DFT results

* β-Si3N4(10-10) with a mixed termination of 4.5 NH2 nm⁻² and 4.5 NH nm⁻², etch step (*N)SiF3 + HCl(g) → *NH + SiClF3(g) (HCl breaking the last Si-N back bond; once the site has reacted with 2 HF; the site also has a dative bond to *NH2), 1.32 nm² surface cell: r2SCAN+rVV10 new N-H bond length in the product 1.01 Å